Computed values

Crystal	Symmetry	Case	Functional	Remark	top zone-centre optical mode [cm^-1]
cubic perovskite yttrium monoaluminate	-	-	DFT (LDA)	without LO-TO splitting	818
V2GeO	R3m	-	DFT (r2SCAN)	without LO-TO splitting	506
BaAg2O2	I4_1/amd	-	MACE-MPA-0 (machine-learned potential)	without LO-TO splitting	493
C11b Cr2Al	I4/mmm	+1.6% biaxial strain in the (110) plane	hybrid DFT (HSE06)	without LO-TO splitting	430
Ga3AlPAs3	P3m1	-	DFT (r2SCAN)	without LO-TO splitting	383
Sb2O2Te	I4/mmm	-	DFT (r2SCAN)	without LO-TO splitting	367
CsRbGeBr4	I4mm	-	DFT (PBEsol)	without LO-TO splitting	130
LaScIn2O6	R-3	under uniaxial strain of -0.8% in the [11-20] direction	DFT (r2SCAN)	without LO-TO splitting	594